Computed values

1. RbSbF₆ in R3̄: PBEsol average electron effective mass 0.85 mₑ